Calculated properties

CoFeCrO4 (cobalt iron chromium oxide) (P41); r2SCAN+U; site-projected magnetic moment of Co 2.54 μB; site-projected magnetic moment of Fe -3.74 μB; site-projected magnetic moment of Cr 2.36 μB
Rb2RhBr2Cl4 (I4/mmm); r2SCAN+rVV10; site-projected magnetic moment of Rh 0.51 μB; site-projected magnetic moment of Br 0.09 μB
Mg-Fe-Ga compound MgFeGa (P4/nmm); r²SCAN; site-projected magnetic moment of Mg -0.05 μB; site-projected magnetic moment of Fe 2.59 μB; site-projected magnetic moment of Ga -0.10 μB
Rb2Cu3PuF12 (P-1); r2SCAN+U; site-projected magnetic moment of Pu 3.52 μB
Cu2Fe3PdO8 (copper iron palladium oxide) (R-3m); r2SCAN+U; site-projected magnetic moment of Cu -0.31 μB; site-projected magnetic moment of Fe 3.98 μB; site-projected magnetic moment of Pd 0.04 μB
BaV(SO4)2 (R-3); r2SCAN+U; site-projected magnetic moment of V 2.32 μB
MoCrAs2 (molybdenum chromium arsenide) (Pmc21); r²SCAN; site-projected magnetic moment of Mo -0.59 μB; site-projected magnetic moment of Cr 2.75 μB
Fe-Co compound Fe2Co3 (I4/mmm); r²SCAN; site-projected magnetic moment of Fe 3.03 μB
YSc2Te4 (yttrium scandium telluride) (Cmcm); r2SCAN+rVV10; site-projected magnetic moment of Sc 0.07 μB
ScCo2Sb (scandium cobalt antimonide) (Fm-3m); r²SCAN; site-projected magnetic moment of Sc -0.21 μB; site-projected magnetic moment of Co 1.27 μB; site-projected magnetic moment of Sb 0.04 μB
Y-Pd compound Y4Pd (I-42d); r²SCAN; site-projected magnetic moment of Y 0.14 μB; site-projected magnetic moment of Pd 0.04 μB
C16H18CuN4O12 (P-1); r2SCAN+rVV10; site-projected magnetic moment of Cu 0.70 μB
AgCuCr4Se8 (silver copper chromium selenide) (F-43m); r²SCAN; site-projected magnetic moment of Ag -0.08 μB; site-projected magnetic moment of Cu -0.16 μB; site-projected magnetic moment of Cr 2.88 μB
InTiSe2 (indium titanium selenide) (P-6m2); r²SCAN; site-projected magnetic moment of Ti 0.44 μB; site-projected magnetic moment of Se -0.03 μB
CePd2Ge (Pnma); r²SCAN; site-projected magnetic moment of Ce 0.97 μB
Mn-Sn compound MnSn4 (I4/mmm); r²SCAN; site-projected magnetic moment of Mn 3.78 μB; site-projected magnetic moment of Sn -0.04 μB
Mn2GaGe (manganese gallium germanide) (I4mm); r²SCAN; site-projected magnetic moment of Ga 0.06 μB; site-projected magnetic moment of Ge -0.05 μB
FeAlAm3S7 (P63); r²SCAN; site-projected magnetic moment of Fe -3.64 μB; site-projected magnetic moment of Am 5.97 μB
Ag3AmF7 (silver americium fluoride) (Cm); r²SCAN; site-projected magnetic moment of Am 4.65 μB
GdCmV2O8 (I-4m2); r²SCAN; site-projected magnetic moment of Gd 6.88 μB; magnetic moment per Cm site -6.43 μB
Y2Ga (Pnma); r²SCAN; site-projected magnetic moment of Ga -0.07 μB
Fe-Rh-Pt compound FeRhPt14 (Amm2); r²SCAN; site-projected magnetic moment of Fe 3.56 μB; site-projected magnetic moment of Rh 1.07 μB
YRu2GaC (Cmcm); r²SCAN; site-projected magnetic moment of Ru 0.10 μB
Li2NiCr3O8 (lithium nickel chromium oxide) (R-3m); r2SCAN+U; site-projected magnetic moment of Ni 1.49 μB; site-projected magnetic moment of Cr 1.88 μB